Calculated properties

With PBEsol, we obtain for tetragonal ordered CsBr₀.₅I₀.₅ (P4/mmm, No. 123) a ΔH_f of -1.8 eV atom⁻¹. Calculations on hexagonal ThAg₂ intermetallic (P6/mmm, No. 191) with r2SCAN (remark: doubtful) yield an electronic DOS in a window of about ±0.2 eV centered on the Fermi energy of 0.491 states/eV per atom. Calculations on the point defect Bi(Te) (site 2 of 3) in trigonal palladium nickel telluride (Pd₅NiTe₆) (P3̄m1, No. 164) (5.56% Bi) with PBE yield a unit-cell parameter a of 4.191 angstrom, a cell length c of 16.99 angstrom, an average of the 6 shortest interatomic distances from the doping site of 2.868 angstrom and a relative change in volume per atom of 0.317 %. With LDA, we obtain for Cs4Pb4Br11Cl (Pm) an average electron effective mass of 0.69 m0. With PBE, we obtain for the neutral point defect V(Si) (site 1 of 2) in monoclinic GeSi₂N₄ (Cc, No. 9) (28-atom cell) a M_tot per cell of 4 Bohr magnetons and a largest local spin magnetic moment μ_spin of 0.583 Bohr magnetons. With PBEsol, we obtain for the point defect Na(Ca) in monoclinic CaMgC₂N₄ (C2/m, No. 12) (1 in 4) (remark: doubtful) a M_tot per cell of 0.495 Bohr magnetons and a largest local spin magnetic moment μ_spin of 0.033 Bohr magnetons. With r2SCAN, we obtain for the point defect Nb(Hf) in scheelite-type hafnium germanate (1 in 4) a M_tot per cell of 1 Bohr magnetons and a largest local spin magnetic moment μ_spin of 0.552 Bohr magnetons. Calculations on monoclinic Cd₆Te₃S₂Se (Cm, No. 8) with PET-OMat-S (machine-learned potential) yield a ΔH_f of -0.5 eV atom⁻¹.